Task: estimate the N12 result for the B_S defect in tetragonal AgCo2S4 in I41/amd (1 in 16).
Answer: DOS near E_F (about ±0.4 eV) 0.453 states/eV per atom

Task: estimate the hybrid DFT (HSE06) result for tetragonal Rh9MoTa2 in P4/mmm.
Answer: DOS near E_F (about ±0.4 eV) 0.431 states/eV per atom

Q: What does hybrid DFT (HSE06) give for the Pt_Rh[0] defect in tetragonal PtRhMo2 in P4/mmm (32-atom cell)?
A: The DOS near E_F (about ±0.4 eV) is 0.515 states/eV per atom.

Q: What does HSEsol give for tetragonal InBa5Si2 in I4/mcm?
A: The DOS near E_F (about ±0.4 eV) is 0.699 states/eV per atom.